- ordered CdTe₀.₇₅Se₀.₂₅ (space group P4̄3m), (111) in-plane biaxial strain of -3%: DFT-LDA (remark: without LO-TO splitting) ω_max(Γ) 187 cm^-1
- MgGeN₂ (magnesium germanium nitride) (space group P3m1): RPBE (remark: without LO-TO splitting) ω_max(Γ) 763 cm^-1
- InBPSb (space group R3m), at p = 6 GPa: MACE-MPA-0 (machine-learned potential) (remark: without LO-TO splitting) ω_max(Γ) 593 cm^-1
- Ba₂HfO₄ (space group I4/mmm), -2% uniaxial deformation along [001]: DFT (PBEsol) (remark: without LO-TO splitting) ω_max(Γ) 578 cm^-1